Calculated properties

monoclinic HfO8Ti2Zr (space group Cm, No. 8), under +3.38% shear between [010] and [100] by GLLB-SC → calculated band gap 5.1 eV
YCl (space group R-3m) by PBE+D3(BJ) → calculated band gap 0.0 eV